Calculated properties

- (2×1)-reconstructed Si(100) surface with each dimer atom capped by one F, surface Si atom (bonded to F and Si, and to F and Cl of the adsorbate; 0.7 Å below the adsorbate-free surface's top heavy atom) beside reacted ClF3 (split into Cl (on Si) and 3 × F (on Si)), coverage 0.85 per nm²: HSE06 ΔSCF on r²SCAN+rVV10 geometries (remark: other products may be lower) Si 2p3/2 core ionization energy (relative to the vacuum level of the surface with no adsorbate, calibrated using one experimental peak) 108.72 eV, Si 2p3/2 chemical shift referenced to the substrate's own Si 2p3/2 line 3.00 eV